DFT results

According to r2SCAN+rVV10, Pd₁ on the siloxane-bridged α-quartz SiO$_{2}$(0001) surface has a d(ad–O), shortest, most stable site of 2.25 Å, an adsorption height at the most stable site, measured from the clean surface's topmost atom of 1.94 Å, a Bader charge q in the most favorable site of 0.03 e and a magnitude of the Hirshfeld atomic spin population N↑ − N↓ of the adatom at the minimum-energy site of 0.00 Bohr magnetons.
At the r2SCAN on PBEsol geometries level, randomly placed Ni atoms on Cu sites in CuAl2 in I4/mcm (6.2 per 100 lattice sites, or 19% of the Cu sites) shows a N(E$_{F}$) of 0.36 states/(eV atom).
According to HSE, Ga on Al's site next to Ge on Al's site in wurtzite AlN in P63mc (charge 0, spin 1/2, about Cs symmetry, nucleus: Ga with 4 N at 1.93 to 1.98 Å, part of the defect, 3.21 Å from the atom with the most spin) (remark: this charge is never the stable one; rough, as it's sensitive to the k-mesh; the isotropic part lacks core polarization) has an isotropic hf interaction constant a of ⁶⁹Ga of 0.21 MHz and a ⁶⁹Ga anisotropic hyperfine parameter b (A∥ = a + 2b) of 0.25 MHz.
At the r2SCAN+rVV10 level, a short-circuited Ru(0001)/ZrO$_{2}$(111)/Ru(0001) capacitor with a polar Pca2_1 film (6 cation planes thick, hcp Ru strained to fit the film, abrupt single-domain model, polarization counted from cubic fluorite, polarized from bottom to top, with one O vacancy just under cation plane 6 from the bottom (by its place in the cubic fluorite), on a site that is threefold in the bulk, one per 46 Å², neutral cell, planes counted from the interface that the polarization points away from) (remark: not checked against measurements) shows a polar cation–anion off-centring along the film normal in cation layer 1 of 0.14 Å, a polar cation–anion off-centring along the film normal in cation layer 2 of 0.16 Å, a polar cation–anion off-centring along the film normal in cation layer 3 of 0.15 Å, a polar cation–anion off-centring along the film normal in cation layer 4 of 0.15 Å, a polar cation–anion off-centring along the film normal in cation layer 5 of 0.15 Å and a polar cation–anion off-centring along the film normal in cation layer 6 of 0.42 Å.